one-layer-thick CuInP₂S₆ sheet with a CuInP₂S₆-type crystal structure, at +4% biaxial strain, in a form with the mobile ion in the middle plane, moved towards the other metal, on the polar form's lattice by DFT-LDA (remark: not checked against measurements) => relative energy with respect to the polar structure 217.60 meV per 10-atom cell